Computed values

According to HISS, the (100) orthorhombic CdHg2Se2Te surface [Cmc21] (film thickness 6.6 Å) has an ionisation energy of 6.28 eV.
At the r²SCAN level, the (010) surface of VCoGe [Pnma] (5.5 Å film) (remark: doubtful) shows a total magnetic moment per atom of 0.70 μB per atom.
Experiment gives bulk Cu2SiS3 (phase not stated) a band gap of 2.56 eV. At the HSE06 level, the (110) orthorhombic Cu2SiS3 surface [Cmc21] (film thickness 10.9 Å) shows a calculated energy band gap of 2.54 eV.
According to BEEF-vdW, the (010) monoclinic CuInGa3 surface [P21/m] (film thickness 7.8 Å) has a near-Fermi-level density of states (DOS, window half-width ≈ 0.2 eV) of 0.389 states/eV per atom.
According to HSE06, the (100) tetragonal BaPtPdIn2 surface [P4/nmm] (film thickness 7.1 Å) (remark: doubtful: the cells may differ in a second way, such as a distortion that only some of them made, so their differences needn't come from the stated change) has a WF of 3.51 eV.
According to SevenNet-l3i5 (machine-learned potential), Hf2MnB2 [P4/mbm] has a bulk modulus B of 207 GPa.
At the PBEsol level, the (100) tetragonal MgLa2SiO6 surface [I4/m] (film thickness 5.4 Å) shows a specific surface energy of 1.12 J m⁻².
At the rMS-RPBEl level, CaZn2Al2 [P4/nmm] shows a near-Fermi-level density of states (DOS, window half-width ≈ 0.4 eV) of 0.334 states/eV per atom.